Simulation summary

amorphous Ga-Zn mixed oxide with a molar Ga-to-Zn ratio of 1:2, 13 non-hydroxyl O atoms (those within 4 Å of the defect) at interstitial H (charge +1; as a hydroxyl; nearest metals Zn at 2.3 Å, Zn at 2.4 Å, Ga at 2.6 Å, Zn at 2.7 Å and Zn at 3.1 Å) by r²SCAN (remark: not checked against measurements; a learned potential made the glass; includes a lasting rearrangement of the glass; without the cell's charged background, about 0.2 eV higher per unit of positive charge) -> mean initial-state ΔEB(O 1s) relative to the same atoms with no defect 0.13 eV
amorphous In-Zn oxide (In:Zn = 5:1), 12 O atoms (those within 4 Å of the defect) at interstitial H (charge -1; as H on metal; nearest metals In at 1.8 Å, In at 1.9 Å, Zn at 2.2 Å, Zn at 3.5 Å and In at 3.5 Å) by r²SCAN (remark: not checked against measurements; a learned potential made the glass; usually not the lowest form at this charge; without the cell's charged background, about 0.2 eV higher per unit of positive charge) -> mean initial-state ΔEB(O 1s) relative to the same atoms with no defect -0.05 eV
amorphous In-Zn mixed oxide with a molar In-to-Zn ratio of 1:2, 11 O atoms (those within 4 Å of the defect) at an O vacancy (charge 0; the missing O was bonded to 1 In and 3 Zn; nearest metals Zn at 1.6 Å, In at 1.6 Å, Zn at 2.2 Å, Zn at 2.8 Å and In at 3.3 Å) by r²SCAN (remark: not checked against measurements; a learned potential made the glass; it may ionize in a larger cell) -> mean initial-state ΔEB(O 1s) relative to the same atoms with no defect -0.03 eV
amorphous Ga-Zn mixed oxide with a molar Ga-to-Zn ratio of 5:1, 10 O atoms (those within 4 Å of the defect) at an O vacancy (charge +2; the missing O was bonded to 3 Ga; nearest metals Ga at 2.6 Å, Ga at 2.7 Å, Ga at 2.8 Å, Ga at 3.0 Å and Ga at 3.4 Å) by r²SCAN (remark: not checked against measurements; a learned potential made the glass; without the cell's charged background, about 0.2 eV higher per unit of positive charge) -> mean initial-state ΔEB(O 1s) relative to the same atoms with no defect -0.03 eV